Simulation summary

According to RPA@PBEsol, Ru3Pt in Pm-3m (remark: doubtful: it includes the strain energy of another functional's geometry) has a ΔH_f of 0.04 eV atom⁻¹. According to HSE06, K2ZrRuO6 in Amm2 (remark: doubtful: it includes the strain energy of another functional's geometry) has a ΔH_f of -1.80 eV atom⁻¹. According to HSE06, RuCa4 in Pm-3m has a ΔH_f of 0.16 eV atom⁻¹. At the HSE06 level, Pd3PtNb2 in Pmm2 shows a ΔH_f of -0.63 eV atom⁻¹. According to mBEEF, TaTi3CN3 in P4/mmm has a ΔH_f of -1.45 eV atom⁻¹. At the PET-OMat-S (machine-learned potential) level, Ga2CuLiSe4 in I-42m shows a ΔH_f of -0.68 eV atom⁻¹. At the r2SCAN+SOC level, VWMoSi6 in Fmm2 shows a ΔH_f of -0.38 eV atom⁻¹. According to PBEsol, Mg5PdIn in P4/mmm has a ΔH_f of -0.28 eV atom⁻¹. At the MS-B86bl level, Cu2NiCo in I-4m2 shows a ΔH_f of 0.12 eV atom⁻¹. At the MACE-MPA-0 (machine-learned potential) level, Sr4NiAu in P4/mmm shows a ΔH_f of -0.20 eV atom⁻¹. According to PBEsol, ZrSnNa2Te4 in P2/m has a ΔH_f of -0.75 eV atom⁻¹. At the r2SCAN level, MgCs2SiTe4 in I-42m shows a ΔH_f of -0.90 eV atom⁻¹. According to PET-OMat-S (machine-learned potential), Al2CuTi3 in P3m1 has a ΔH_f of -0.06 eV atom⁻¹. According to PET-OMAD-S (machine-learned potential), TiCu3S2Te2 in Cmm2 has a ΔH_f of -0.49 eV atom⁻¹. According to revTPSS, Cu2MgGeTe4 in I-42m (remark: doubtful: it includes the strain energy of another functional's geometry) has a ΔH_f of -0.21 eV atom⁻¹. At the SCAN level, WZnN2 in P6_3/mmc (remark: doubtful: it includes the strain energy of another functional's geometry) shows a ΔH_f of -0.36 eV atom⁻¹. According to PBEsol, Bi2PbZn in I-42d has a ΔH_f of 0.19 eV atom⁻¹. According to HSE06, Pb2Sn2CGe3 in Pmm2 has a ΔH_f of 0.56 eV atom⁻¹. At the MS-PBEl level, NbNi2 in Immm shows a ΔH_f of -0.23 eV atom⁻¹. At the BLYP level, Au2SiSe3 in Cmc2_1 (remark: doubtful: it includes the strain energy of another functional's geometry) shows a ΔH_f of -0.23 eV atom⁻¹. At the RPA@r2SCAN level, InIr2Hf in Fm-3m shows a ΔH_f of -0.65 eV atom⁻¹. At the MACE-MPA-0 (machine-learned potential) level, CuGa3P2Se2 in P-4m2 shows a ΔH_f of -0.46 eV atom⁻¹. At the PBEsol level, ZnPtLa in P6_3/mmc shows a ΔH_f of -0.83 eV atom⁻¹. According to PET-OMat-S (machine-learned potential), Pd2AuCu2 in C2/m has a ΔH_f of -0.11 eV atom⁻¹. According to r2SCAN, ordered Ba0.25Ca0.75S in Cmmm has a ΔH_f of -2.41 eV atom⁻¹. At the r2SCAN level, InScLaN3 in P2/m shows a ΔH_f of -1.03 eV atom⁻¹. According to LDA, Ni2LaBaP2 in P-3m1 (remark: doubtful: it includes the strain energy of another functional's geometry) has a ΔH_f of -1.02 eV atom⁻¹. According to MS-B86bl, MoTiN in P4/nmm has a ΔH_f of -0.99 eV atom⁻¹. According to r2SCAN, Zn2MgSeTeS in Cm has a ΔH_f of -0.95 eV atom⁻¹. At the PBEsol level, KGeO2H in Cmcm shows a ΔH_f of -0.98 eV atom⁻¹. At the LDA level, Mn2AsPSe8 in P-1 shows a ΔH_f of -0.27 eV atom⁻¹. According to RPA@r2SCAN, AlAsSnSe in P3m1 has a ΔH_f of -0.47 eV atom⁻¹.